{"formula": "TiFeRhAl", "sg": "#129", "xc": "r2SCAN", "shear modulus G [GPa]": 137, "Young's modulus E [GPa]": 339}
{"formula": "BeSi2CN2", "sg": "#119", "xc": "r²SCAN+rVV10", "shear modulus G [GPa]": 194, "Young's modulus E [GPa]": 458}